First-principles data

When BaCaAg4In2 (space group R-3m) is calculated with r2SCAN, the volume is 26 Å³ per atom.
When V<sub>2</sub>Fe<sub>3</sub>Al (space group Cmmm, orthorhombic) is calculated with r2SCAN, the resistivity times mean free path along worst axis is 19.1 ×10⁻¹⁶ Ω m².
When K<sub>2</sub>IF (space group P4/nmm, tetragonal) is calculated with r2SCAN+rVV10, the field gradient Vzz (I) is -1.47 ×10²¹ V/m², the field gradient's asymmetry (I) is 0.00, the quadrupole coupling size (I) is 24.5 MHz, the highest NQR line (I) is 7.35 MHz, the field gradient Vzz (F) is -0.52 ×10²¹ V/m² and the field gradient's asymmetry (F) is 0.00.
When TlAg2AsCl6 (space group R3) is calculated with HSE06, the computed least direct gap is 3.76 eV, the computed band gap with spin-orbit coupling is 3.57 eV and the computed least direct gap with spin-orbit coupling is 3.64 eV.
When RbNa2MnBr6 (space group P1) is calculated with r2SCAN+U+rVV10, the nearest neighbours (Mn–Br) is 2.46 Å, the nearest neighbours (Na–Br) is 2.77 Å and the nearest neighbours (Rb–Br) is 3.41 Å.
We ran r2SCAN on MgZr5In6 (space group C2/m) and found that its mean interband ε2 from 800 to 2500 nm is 30.
When La<sub>2</sub>SeS<sub>2</sub> (space group P-3m1, trigonal) is calculated with r2SCAN+rVV10 shifted to the HSE06 gap, the onset of direct absorption at 1 per μm is 3.20 eV, the computed onset above band gap is 0.23 eV, the onset of direct absorption at 10 per μm is 3.56 eV, the direct absorption at 589 nm is 0.00 per μm and the efficiency of an ideal solar cell 0.5 μm thick by direct absorption is 2.7 %.
When Sr<sub>2</sub>HgO<sub>2</sub>At<sub>2</sub> (space group C2/m, monoclinic) is calculated with r2SCAN+rVV10, the volume is 27 Å³ per atom.
When Ba<sub>8</sub>PdZn<sub>2</sub> (space group C2/m, monoclinic) is calculated with r2SCAN+rVV10, the net magnetic moment is 0.0 μB per atom.
When Pd3Cu (space group I4/mmm) is calculated with r2SCAN, the field gradient Vzz (Cu) is 0.63 ×10²¹ V/m², the field gradient's asymmetry (Cu) is 0.00, the quadrupole coupling size (Cu) is 3.37 MHz and the highest NQR line (Cu) is 1.69 MHz.
When NbAu<sub>4</sub>Zn<sub>3</sub> (space group P4/mmm, tetragonal) is calculated with r2SCAN, the states at Fermi level with spin-orbit coupling is 0.37 per eV per atom.
When Sc<sub>3</sub>Ni<sub>8</sub>Ga (space group R3m, rhombohedral) is calculated with r2SCAN, the unscreened plasma energy of free electrons is 2.97 eV, the least unscreened plasma energy over polarisations is 2.71 eV, the lowest plasmon is 13.02 eV, the plasmonic quality −ε1/ε2 at 633 nm is 0.42, the sunlight absorbed by an opaque piece is 37 % and the daylight through a 10 nm film is 24 %.
When Ta<sub>5</sub>Nb (space group Cmmm, orthorhombic) is calculated with r2SCAN, the absorption of a small sphere in water (400 to 700 nm) is 18 μm²/μm³ and the absorption of a small sphere in water (700 to 1350 nm) is 3.7 μm²/μm³.
When YAsSe (space group P4/nmm, tetragonal) is calculated with r2SCAN, the interband ε2 (3 eV) is 4.6 and the interband ε2 (5 eV) is 9.3.
We ran r2SCAN on AlNpF<sub>6</sub> (space group Fm-3m, cubic) and found that its energy above hull is 113 meV/atom, its cohesive energy is 5.58 eV/atom and its density is 4.48 g/cm³.
When Sr<sub>2</sub>CrCl<sub>6</sub> (space group P2<sub>1</sub>/c, monoclinic) is calculated with r2SCAN+U+rVV10 shifted to the HSE06 gap, the onset of direct absorption at 1 per μm is 3.40 eV, the computed onset above band gap is 0.06 eV, the onset of direct absorption at 10 per μm is 6.01 eV, the direct absorption at 589 nm is 0.00 per μm and the efficiency of an ideal solar cell 0.5 μm thick by direct absorption is 0.6 %.
When CaLaS<sub>2</sub> (space group P4/mmm, tetragonal) is calculated with r2SCAN, the colour CIELAB (L*) is 38, the colour CIELAB (a*) is -2, the colour CIELAB (b*) is 11 and the colour CIELAB (C*) is 11.
When NbV<sub>4</sub>Ir<sub>5</sub> (space group P4/mmm, tetragonal) is calculated with r2SCAN, the shear modulus is 132 GPa, the Young's modulus is 342 GPa, the Poisson ratio is 0.29, the density is 14.8 g/cm³, the hydrostatic bulk modulus is 275 GPa and the universal anisotropy index is 0.70.
We ran r2SCAN on Ca2PdSi3 (space group Fmmm) and found that its plasma frequency is 3.21 eV, its rms Fermi velocity is 4.95 ×10⁵ m/s, its resistivity times mean free path is 24.8 ×10⁻¹⁶ Ω m², its lowest plasma frequency is 2.17 eV, its highest plasma frequency is 3.81 eV and its resistivity times mean free path along best axis is 18.0 ×10⁻¹⁶ Ω m².
We ran r2SCAN on DyPS4 (space group I4_1/acd) and found that its field gradient Vzz (P) is 0.46 ×10²¹ V/m² and its field gradient's asymmetry (P) is 0.67.
When C<sub>14</sub>H<sub>21</sub>N<sub>3</sub>OS (space group P-1, triclinic) is calculated with r2SCAN+rVV10, the formation energy is -0.2 eV per atom.
When CaHf<sub>2</sub>Ni<sub>9</sub> (space group R-3m, rhombohedral) is calculated with r2SCAN, the states at the Fermi level is 0.78 per eV per atom.
We ran r2SCAN on Sc<sub>2</sub>GaAl<sub>2</sub> (space group Amm2, orthorhombic) and found that its wavelength (dip in reflectance) is 420 nm and its reflectance (dip in reflectance) is 48 %.
When Mn<sub>5</sub>Se<sub>8</sub> (space group P-3m1, trigonal) is calculated with r2SCAN, the volume is 22 Å³ per atom.
We ran r2SCAN+rVV10 on Na<sub>3</sub>OsBr<sub>8</sub> (space group C222, orthorhombic) and found that its states at the Fermi level is 0.40 per eV per atom.
We ran r2SCAN+rVV10 on C18H14N2O4Zn (space group C2/c) and found that its mean Bader charge (N) is -1.36 e, its mean Bader charge (H) is 0.09 e, its mean Bader charge (Zn) is 1.31 e, its mean Bader charge (C) is 0.29 e and its mean Bader charge (O) is -1.26 e.
When Rb<sub>2</sub>K<sub>4</sub>Zn<sub>2</sub>O<sub>5</sub> (space group C2/m, monoclinic) is calculated with r2SCAN + spin-orbit coupling, the valence spin splitting is 0.00 meV, the valence spin splitting coefficient α is 0.00 eV Å, the conduction spin splitting is 0.00 meV and the conduction spin splitting coefficient α is 0.00 eV Å.
We ran r2SCAN+rVV10 on NiSeS (space group P3m1, trigonal) and found that its interband ε2 (0.5 eV) is 29, its interband ε2 (0.75 eV) is 34, its interband ε2 (1 eV) is 33, its interband ε2 (1.25 eV) is 30, its interband ε2 (1.5 eV) is 28 and its interband ε2 (2 eV) is 24.
When Gd<sub>2</sub>CI (space group P6<sub>3</sub>/mmc, hexagonal) is calculated with r2SCAN, the absorption of a small sphere in water (400 to 700 nm) is 10 μm²/μm³ and the absorption of a small sphere in water (700 to 1350 nm) is 9.6 μm²/μm³.
We ran HSE06 on Ra<sub>2</sub>EuBiO<sub>6</sub> (space group C2/m, monoclinic) and found that its computed least direct gap is 3.23 eV.
We ran r2SCAN on ScFeCo<sub>2</sub>Sb<sub>2</sub> (space group Pmn2<sub>1</sub>, orthorhombic) and found that its electrons per atom (filled shells, Sb 5s) is 1.6, its band centre from the Fermi level (filled shells, Sb 5s) is -10.07 eV, its electrons per atom (filled shells, Sb 5p) is 3.8 and its band centre from the Fermi level (filled shells, Sb 5p) is -3.62 eV.
We ran r2SCAN+U on LiV2O4 (space group R-3m) and found that its absorption of a small sphere in water (400 to 700 nm) is 2.2 μm²/μm³ and its absorption of a small sphere in water (700 to 1350 nm) is 14 μm²/μm³.